DFT results

formula	system	method	remark	¹⁷O C_Q [MHz]
InGaZnO₄ (amorphous, low density, 5.53 g/cm³)	O atom (bonded to 2 In, 1 Ga and 1 Zn; 3.98 Å from the defect) at interstitial H (charge +1; as a hydroxyl; nearest metals Ga at 2.3 Å, In at 2.8 Å, In at 2.9 Å, In at 3.2 Å and In at 3.3 Å)	LAK on r²SCAN geometries	such values missed their lab check; a learned potential made the glass	-1.92